Calculated properties

[r2SCAN] cadmium monoxide (CdO) (Fm-3m, No. 225): cohesion energy = 3.21 eV/atom; vs experiment: cohesive energy 3.2 eV per atom (rocksalt)